bare W(110) versus amorphous Si3N4 with 4.3 NH2 and 4.3 NH per nm², initial uptake of WCl5 after the inhibitor bis(dimethylamino)dimethylsilane (100 Pa; a full layer wherever it stays), precursor at 10 Pa / transition-state theory on rev-vdW-DF2//r²SCAN+rVV10 (no better than guessing on published processes) (remark: this method missed its lab check on sticking probabilities; first steps on ideal surfaces, not a film's selectivity; one patch of a glass that a learned potential made; the slab has a lower form; this approach missed its lab check on selectivity; uptake on W(110) is rough) / log10 of the uptake selectivity for W(110) over Si₃N₄ (ratio of rates) at 250 °C: 0.0 / log10 of the uptake selectivity for W(110) over Si₃N₄ (ratio of rates) at 400 °C: 0.0 / log10 of the uptake selectivity for W(110) over Si₃N₄ (ratio of rates) at 550 °C: 0.0